DFT results

## Ti2NbCN2 (space group Imm2)
DFT-PBEsol results
electronic DOS in a window of about ±0.2 eV centered on the Fermi energy: 0.356 states/eV per atom

## LiCoAs (space group P4/nmm), (100) facet, 9.4 Å film
DFT-r2SCAN results
electronic DOS in a window of about ±0.2 eV centered on the Fermi energy: 0.613 states/eV per atom

## Ta₂NbSi₆ (space group C222)
DFT-PBEsol results
electronic DOS in a window of about ±0.2 eV centered on the Fermi energy: 0.372 states/eV per atom

## alpha-WP₂, (100) facet, 7.4 Å film
DFT-PBEsol results
electronic DOS in a window of about ±0.2 eV centered on the Fermi energy: 0.500 states/eV per atom

## HfNi2Si2 (space group I4/mmm), (100) surface, 3.8 Å film
DFT-PBE results
electronic DOS in a window of about ±0.2 eV centered on the Fermi energy: 0.588 states/eV per atom

## MoGeSi (space group I4mm), (110) facet, 9.2 Å film
revPBE results
electronic DOS in a window of about ±0.2 eV centered on the Fermi energy: 0.517 states/eV per atom

## La₂CdSi (space group Amm2)
DFT (LDA) results
electronic DOS in a window of about ±0.2 eV centered on the Fermi energy: 1.075 states/eV per atom
mean Fermi speed: 2.151 10⁵ m/s

## ordered Hf₀.₅Ti₀.₅N (space group P-3m1), (10-10) facet, 5.3 Å film
DFT-PBEsol results
electronic DOS in a window of about ±0.2 eV centered on the Fermi energy: 0.300 states/eV per atom

## ThRu₂Ge₂ (space group I4/mmm)
DFT-r2SCAN results
electronic DOS in a window of about ±0.2 eV centered on the Fermi energy: 0.441 states/eV per atom

## MnP-type PtSi, (001) facet, 8.9 Å film
DFT-PBEsol results
electronic DOS in a window of about ±0.2 eV centered on the Fermi energy: 0.382 states/eV per atom

## CoZn (space group P-6m2)
DFT (LDA) results
electronic DOS in a window of about ±0.2 eV centered on the Fermi energy: 1.088 states/eV per atom
mean Fermi speed: 2.689 10⁵ m/s
spin polarization near E_F: -65.75 %
maximum local spin moment: 1.367 μB

## ordered Hf₀.₆Zr₀.₄C (space group Immm), (010) facet, 6.9 Å film
DFT-PBEsol results
electronic DOS in a window of about ±0.2 eV centered on the Fermi energy: 0.164 states/eV per atom

## TiN, (110) film, about 9 Å thick, with Ta for the outermost Ti
DFT-PBE results
electronic DOS in a window of about ±0.2 eV centered on the Fermi energy: 0.478 states/eV per atom
spin polarization near E_F: 5.12 %
maximum local spin moment: 0.126 μB

## PdNi (space group Pmmn), (100) facet, 5.4 Å film
vdW-DF-cx results
electronic DOS in a window of about ±0.2 eV centered on the Fermi energy: 1.972 states/eV per atom
spin polarization near E_F: -82.67 %
maximum local spin moment: 0.941 μB

## PdNi4 (space group C2/m), (100) surface, 10.8 Å film
DFT (LDA) results
electronic DOS in a window of about ±0.2 eV centered on the Fermi energy: 1.809 states/eV per atom
spin polarization near E_F: -79.37 %
maximum local spin moment: 0.771 μB

## TiNiSi (space group P4/nmm), (100) facet, 5.4 Å film
DFT-PBE results
electronic DOS in a window of about ±0.2 eV centered on the Fermi energy: 1.022 states/eV per atom

## CoPtAl2 (space group P4/mmm), (110) surface, 8.5 Å film
DFT-r2SCAN results
electronic DOS in a window of about ±0.2 eV centered on the Fermi energy: 0.342 states/eV per atom
spin polarization near E_F: 4.49 %
maximum local spin moment: 1.153 μB

## AgO (space group P4₂/mmc), (101) facet, 11.1 Å film
DFT-PBEsol results
electronic DOS in a window of about ±0.2 eV centered on the Fermi energy: 0.492 states/eV per atom

## C40 VSi₂
DFT-PBE results
electronic DOS in a window of about ±0.2 eV centered on the Fermi energy: 0.587 states/eV per atom

## IrCuAl₂ (space group P4/mmm)
DFT (LDA) results
electronic DOS in a window of about ±0.2 eV centered on the Fermi energy: 0.266 states/eV per atom
mean Fermi speed: 7.269 10⁵ m/s

## ordered InTe₀.₅Se₀.₅ (space group P4/mmm), (110) facet, 12.2 Å film
DFT-PBE results
electronic DOS in a window of about ±0.2 eV centered on the Fermi energy: 0.419 states/eV per atom

## Pb₃Si₂C (space group I-4m2)
RPBE results
electronic DOS in a window of about ±0.2 eV centered on the Fermi energy: 0.203 states/eV per atom

## NiAg3 (space group P4/mmm), (110) surface, 4.0 Å film
DFT-PBE results
remark: doubtful
electronic DOS in a window of about ±0.2 eV centered on the Fermi energy: 1.075 states/eV per atom

## Au₂Ag (space group P-3m1), (0001) facet, 7.0 Å film
DFT-PBEsol results
electronic DOS in a window of about ±0.2 eV centered on the Fermi energy: 0.298 states/eV per atom